rev-vdW-DF2 predicts that the Langmuir–Hinshelwood step HI* + F* → HF* + I* on the (110) surface of Mo precovered with 10.7 F per nm² (1.12 nm² cell) (remark: the layer has a lower arrangement that the search missed) has a I-H distance in the transition state (breaking bond) of 1.72 Å, a H-F distance in the transition state (forming bond) of 1.43 Å, a magnitude of the transition state's imaginary frequency (rigid slab) of 187 cm-1, a net Bader charge on the adsorbate in the transition state of -0.47 e and a zero-point correction to the forward barrier of -0.04 eV.